Calculated properties

According to r2SCAN, C_i in α-quartz silicon dioxide (total magnetic moment 1 μB for q = +1 and 0 μB for q = 0) (remark: one charge is never the lowest (negative U); the same atoms are lower as another defect; from an extrapolated curve; such barriers missed their lab check, and real ones can be far lower) has a classical electron-capture energy barrier from the crossing of the configuration-coordinate curves, initial charge +1 of 2.27 eV. At the r2SCAN+rVV10 level, the band of the in-plane vibration of H bonded to three Ru (the higher in wavenumber of 2 such; one mode per cell) at the reacting site before the step OMe* + H* → MeOH (earlier: MeOH dissociates at a bond to H) on pristine Ru(0001) (in-plane cell area of 1.0 nm²) (remark: such values missed their lab check in r2SCAN+rVV10) shows a harmonic frequency of 817 cm^-1 and a harmonic frequency with H replaced by D of 578 cm^-1. At the r2SCAN on HSE06 geometries level, the Al_Ga-N_O complex in IGZO (P2/m, monoclinic) (Ga and Zn ordered in rows, charge +2, spin 1/2, on the O site with 2 Ga and 2 Zn at a mean 1.99 Å, about Cs symmetry, nucleus: Ga with 5 O at 1.87 to 2.17 Å, 4.23 Å from the atom with the most spin, mean of 2 alike) (remark: the isotropic part lacks core polarization; in a test radical the isotropic part was over 25% off the all-electron value) shows an A_iso(⁶⁹Ga) of -3.24 MHz and a b(⁶⁹Ga) (axial hf term, A∥ = a + 2b) of 0.19 MHz. According to HSE06, Ni_i in baddeleyite-type hafnia (charge -1, spin 1/2, about C1 symmetry, nucleus: O with 4 Hf at 2.10 to 2.26 Å and 1 Ni at 2.14 Å, 2.14 Å from the atom with the most spin) (remark: this charge is never the stable one) has a ¹⁷O principal hyperfine coupling constant (smallest in magnitude) of -47.3 MHz, an oxygen-17 hyperfine interaction tensor eigenvalue with the middle absolute value of -47.6 MHz, a ¹⁷O principal hyperfine coupling constant (largest in magnitude) of -78.3 MHz and a core-polarization contribution to the ¹⁷O isotropic hyperfine coupling constant of 7.27 MHz. At the B2GP-PLYP-D3(BJ)//ωB97X-D3(BJ) level, the gas-phase dissociative ionization e⁻ + TiCl4(AsH3) → TiCl4 + AsH3⁺ + 2 e⁻ (remark: not checked against measurements) shows a 0 K thermochemical threshold energy of 9.81 eV. At the PBEsol ΔSCF on r2SCAN+rVV10 geometries level, a Ga atom (bonded to 3 C, and to O of the surface) of intact adsorbed GaEt3 on OH/H-terminated Si(100)-(2×1) (one of each per dimer, all OH on the same side of the dimer row) (surface coverage 0.85 nm⁻²) (remark: not checked against measurements) shows a core-level Ga 2p3/2 binding-energy shift (relative to Ga bonded to 3 C in gaseous GaEt3) of -2.15 eV. According to r2SCAN+rVV10//rev-vdW-DF2, the reaction Mo(CH2CHCH2)(Cp)* → Mo(Cp)* + CH2CHCH2* on Mo(111) (remark: this method puts whole depositions too far uphill) has a reaction energy at infinite separation of the adsorbed species of -0.56 eV. According to RPBE at r2SCAN's lattice, the C_Si-C_Si complex in beta-silicon nitride (Cs-symmetric defect, net charge +1) has a mean C–N distance over 3 neighbors of the defect C with the shorter nearest-N distance of 1.397 Å and an interatomic distance r(C–N) for the 4th shortest bond at the defect of 1.457 Å. According to r2SCAN-D4/SMD//B3LYP-D4, Si–O bond cleavage in Si(OH)2F-OSiH3 (SiO2 cluster model) by two HF molecules in aqueous solution (reactants plus 3 explicit H2O, preformed etchant complex conc. 1 M, associative mechanism) (remark: this method missed its lab check) has an overall free-energy barrier ΔG‡ (25 °C, largest climb from the reactants or any earlier minimum) of 40.0 kJ/mol and a log10(k_Eyring/s⁻¹) per bond at 25 °C with 1 mol/L pre-associated etchant of 5.8. According to r2SCAN+rVV10, Si_Se in α-arsenic selenide (4e position, CN = 2 (As), average neighbour distance 2.43 Å) has a local magnetic moment on the Si atom in charge state -1, within its PAW sphere of 0.01 μB. According to r2SCAN on r2SCAN+rVV10 geometries, a free-standing (110) film of 8 cation layers cut from polar orthorhombic (Pca21) Hf0.5Zr0.5O2 (polar axis c, Hf and Zr in alternate planes, with 3 × (O added as a peroxide) on each face per 37 Å² cell) (remark: not checked against measurements) has an E_surf (mean of both faces, relative to the crystal and free O2 at 0 K) of 2.38 J m-2, an E − E_ref (ref.: bulk monoclinic P21/c with isolated O2 at 0 K) of 738.6 meV per cation, an energy of the parent bulk crystal relative to the bulk monoclinic (P21/c) phase of 55.3 meV per cation, a peroxide formation energy per added O, referenced to the clean slab and O2 (negative = exothermic) of 0.503 eV and an absolute vacuum-level difference between the two surfaces of 0.41 eV. According to r2SCAN on HSE06 geometries, the F_i-F_i complex in bixbyite indium(III) oxide (Ia-3, cubic) (charge -1, spin 1/2, about C1 symmetry, nucleus: In with 6 O at 2.12 to 2.26 Å, 2.26 Å from the atom with the most spin) has a quadrupolar coupling constant CQ of ¹¹⁵In of 112 MHz and a site spin magnetisation (Voronoi-cell integration) of -0.004 electrons.